Simulation summary

KCdInSe3 (Cc) was studied in r2SCAN+rVV10, where its bulk modulus B equals 28 GPa.

BC2As (I-42d) was studied in r2SCAN, where its E_form equals 0.33 eV per atom.

Ag2MgSnSe4 (Pc) (temperature: 300, bands: hse06, carriers: holes, doping: 19) was studied in r2SCAN's bands fitted to HSE06's (with spin-orbit coupling), where its input bandgap (HSE06+SOC) equals 1.37 eV.

GeO2 (Pbca) was studied in r2SCAN, where its mass density equals 5.99 g/cm3, its E_hull (compound itself excluded from the hull) equals 62 meV atom⁻¹ and its cohesive energy equals 4.94 eV per atom. When GeO2 (phase not stated) is measured, the cohesive energy is 340.9 kcal/mol (atomization energy per formula unit). When GeO2 (rutile, P42/mnm) is measured, the density is 6.2777 g/cm³ (298 K, X-ray density).